WMo2Se2S4 (space group P3m1), conduction electrons by r2SCAN with spin–orbit coupling (remark: The undoped crystal's own electrons and holes change the coefficient by 10 μV/K or more up to 10¹⁹ per cm³ at 900 K, and the second set's often at heavier doping and lower temperature too. Those values hang on the gap, and on giving electrons and holes the same relaxation time. r2SCAN usually makes a gap too narrow. HSE06 gives these bands a gap of 1.08 eV) → (PF/τ)_max (300 K, abs(S) ≥ 100 μV/K) 5.6 ×10¹⁰ W/(m K² s), (PF/τ)_max (600 K, abs(S) ≥ 100 μV/K) 11 ×10¹⁰ W/(m K² s)
Mn4Pd5Au (space group C2/m) by DFT (r2SCAN) → electric field gradient V_zz at Au 12.6 ×10²¹ V/m², quadrupole asymmetry parameter for gold 0.91, absolute value of the nuclear quadrupole coupling constant of gold 166 MHz, highest nuclear quadrupole resonance frequency of gold 93.8 MHz
W3MoS8 (space group P-6m2), conduction electrons by r2SCAN with spin–orbit coupling (remark: The undoped crystal's own electrons and holes change the coefficient by 10 μV/K or more up to 10¹⁸ per cm³ at 900 K, and the second set's often at heavier doping and lower temperature too. Those values hang on the gap, and on giving electrons and holes the same relaxation time. r2SCAN usually makes a gap too narrow. HSE06 gives these bands a gap of 1.29 eV) → 300 K Seebeck coefficient when doped to 1e+21 carriers per cubic centimeter -55 uV/K
La2O2(CO3) (space group C2/c), T/K = 300 by DFT (r2SCAN) → % of heat-carrying phonon scattering from 4ph processes 13, percent of lattice heat conduction due to interband phonon tunneling 16
MoSSe monolayer (Se side down) on an AuAl2(111) electrode by r2SCAN+rVV10 → change in vacuum level upon adsorption of the 2D material 0.787 eV
Ga3AlP4 (space group P-43m), native Ga interstitial (Ga_i), in the growth regime where the defect forms most readily by r2SCAN with HSE06 band edges (remark: further charges may be stable) → formation energy in the +3 charge state with the Fermi level at the valence band maximum 0.66 eV
Ca2ZrNi9 (space group R-3m) by r2SCAN with spin–orbit coupling → magnetic anisotropy constant K -0.037 MJ/m³, MAE -0.0042 meV per magnetic atom
bixbyite In2O3 (space group Ia-3), Se substitutional on O (Se_O), in the growth regime where the defect forms most readily by r2SCAN with HSE06 band edges (remark: further charges may be stable) → formation energy in the +2 charge state with the Fermi level at the valence band maximum -0.79 eV, formation energy in the +1 charge state with the Fermi level at the valence band maximum 1.04 eV
Zn5Se4S (space group P3m1) by r2SCAN with spin–orbit coupling → Seebeck coefficient S_c of the undoped material at 900 K -1051 uV/K
Y7OsBr12 (space group R-3), Mössbauer signal from 189Os nuclei by r2SCAN+rVV10 → Os quadrupole coupling constant -9.38 mm/s, electric field gradient V_zz at Os -13.2 ×10²¹ V/m², quadrupole asymmetry parameter for osmium 0.00
Sr2BeUS5 (space group Cmc2_1) by r2SCAN shifted to the HSE06 gap → absorption coefficient at 589 nm from direct transitions 0.53 per μm, theoretical maximum power conversion efficiency of a 0.5 μm thick solar cell from direct absorption 19.2 %
In3Ga2 (space group C2/c) by DFT (r2SCAN) → ΔE_hull 58 meV atom⁻¹